DFT results

We ran r²SCAN, from the Fermi surface on tetragonal CsPd2P2 (I4/mmm, No. 139) and found that its directionally averaged Drude plasma energy is 4.76 eV.
When rutile tin(IV) oxide (P42/mnm, No. 136) is calculated with HSE06, the calculated energy band gap is 2.82 eV. As measured, it has a band gap of 3.6 eV (tetragonal).
We ran r2SCAN on rhombohedral YNbN2 (R3m, No. 160) and found that its LTC in the direction of easiest heat flow at 300 K from the phonon Boltzmann equation at the r2SCAN level is 60.14 W/(m K) and its κ_lat/α_linear (r2SCAN, 300 K) is 9.75 MW/m.
We ran Boltzmann equation in r²SCAN+U on orthorhombic Cu2Pd3O5 (Cccm, No. 66) (temperature: 300) and found that its mean relative phonon linewidth at 300 K (BTE, r2SCAN+U) is 0.49 % and its κC/(κP + κC) at T = 300 K (r2SCAN+U phonon BTE) is 1.11 %.
We ran r2SCAN on tetragonal Hf4NbN5 (I4/m, No. 87) and found that its shear modulus of elasticity is 161 GPa and its modulus of elasticity is 406 GPa.
When tetragonal TiW6Re3 (P4/nmm, No. 129) is calculated with r2SCAN, the plasma frequency anisotropy ωp,mid/ωp,max along the principal axes is 1, the flat-surface solar absorptance is 37 %, the visible light transmission (VLT) at 10 nm film thickness is 20 %, the LSPR quality factor −ε′/ε″ (λ = 633 nm) is 0.00, the optical reflectance for 633 nm light is 50 % and the reflectance contrast between polarisations at 633 nm is 1 points.
We ran r2SCAN on the (01-12) surface of Li3BaYMg2Sb4 (P3m1) and found that its surface energy per unit area is 0.47 J/m2.
When Ir2Te5 (P-1) is calculated with r²SCAN+rVV10, the net spin moment is 0.00 μB/atom.